First-principles data

HfGeO₄ (P4/nbm, no. 125)
functional: LDA
computed widest gap near the Fermi level: 3.816 eV
computed gap between filled and empty levels: 3.816 eV

anatase (TiO₂), Ag dopant on a Ti site (Ag(Ti)), substituted fraction x = 1/10
functional: HSE06
remark: doubtful
computed widest gap near the Fermi level: 1.645 eV
observed: undoped TiO2 (anatase, I41/amd): band gap = 3.2 eV

MgZn₂S₂Se (Cm, no. 8), neutral S-on-Se antisite (S(Se)), 36-atom host supercell
functional: DD-r2SCANH
computed widest gap near the Fermi level: 3.951 eV
computed gap between filled and empty levels: 3.951 eV

ScInN₂ (C2/c, no. 15), neutral Li at an interstitial site (Liᵢ), 32-atom host supercell
functional: HSE06
computed widest gap near the Fermi level: 2.643 eV
computed gap between filled and empty levels: 0.000 eV

stannite Cu₂CdSiTe₄ (I4̄2m, no. 121), Cr dopant on a Cd site (Cr(Cd)), substituted fraction x = 1/4
functional: DD-r2SCANH
computed widest gap near the Fermi level: 0.459 eV
computed gap between filled and empty levels: 0.348 eV
net spin moment of the cell: 4 μB
largest spin moment on one atom: 3.880 μB

Ga₉Al₁₇PbP₁₈As₉ (Imm2, no. 44)
functional: r2SCANh
computed widest gap near the Fermi level: 0.976 eV
largest spin moment on one atom: 0.127 μB

NaScBi2O6 (R3), neutral O interstitial, 30-atom cell
functional: HSE06
computed widest gap near the Fermi level: 2.015 eV
computed gap between filled and empty levels: 2.015 eV

NaAgIn₂Te₄ (I4̄2m, no. 121)
functional: HSE06
computed widest gap near the Fermi level: 1.053 eV
computed gap between filled and empty levels: 1.053 eV

Al₅PSb₄ (R3m, no. 160), Cd dopant on an Al site (Cd(Al)) (site 1 of 5), substituted fraction x = 1/20
functional: HSE06
computed widest gap near the Fermi level: 1.286 eV
computed gap between filled and empty levels: 0.000 eV

AgAlSiTe₄ (I4̄, no. 82), neutral Te-on-Ag antisite (Te(Ag)), 35-atom host supercell
functional: r²SCAN
computed widest gap near the Fermi level: 0.440 eV
computed gap between filled and empty levels: 0.440 eV

Al₂CO (I4̄2d, no. 122), neutral He at an interstitial site (Heᵢ), 32-atom host supercell
functional: HSE06
computed widest gap near the Fermi level: 2.883 eV
computed gap between filled and empty levels: 2.883 eV

cinnabar (HgS)
functional: r2SCAN0
computed widest gap near the Fermi level: 3.203 eV
computed gap between filled and empty levels: 3.203 eV
observed: band gap = 2.1 eV (red form)

rock-salt ZnO (Fm3̄m, no. 225), vanadium dopant on a Zn site, 3.7% V substitution
functional: r²SCAN
computed widest gap near the Fermi level: 1.657 eV
computed gap between filled and empty levels: 0.000 eV
observed: undoped ZnO (phase not stated): band gap = 3.2 eV (near room temperature)

MgCdSSe (Pmc2₁, no. 26)
functional: HSE06
computed widest gap near the Fermi level: 2.839 eV
computed gap between filled and empty levels: 2.839 eV

lithium niobate-type ZnGeO₃, Rh dopant on a Ge site (Rh(Ge)), substituted fraction x = 1/8
functional: evGW0@r2SCAN
remark: doubtful
computed widest gap near the Fermi level: 1.597 eV

Cd6SSeTe4 (P3m1)
functional: HSE06
computed widest gap near the Fermi level: 1.083 eV
computed gap between filled and empty levels: 1.083 eV